ordered NaGa0.5Al0.5S2 (110) in I-42m, #121
functional: r2SCAN meta-GGA
surface energy: 0.2 J/m2

SrNd3Os4Si12 (201) in Imm2, #44
functional: r2SCAN meta-GGA
surface energy: 1.5 J/m2